Simulation summary

| Formula | Space group | Case | Functional | Remark | Result |
|---|---|---|---|---|---|
| Mg4YAu5 | P4/mmm | - | SOGGA | - | density of states within about 0.4 eV of the Fermi energy 0.386 states/eV per atom |
| trigonal Hf₅Mo₅Ge₆ (hafnium molybdenum germanide) | P321 | substitutional Bi on the Ge site (next to 2 Ge, 5 Hf and 4 Mo), on 1 of 12 sublattice sites | SG4 | doubtful: it includes the strain energy of another functional's geometry | substitution energy 2.56 eV |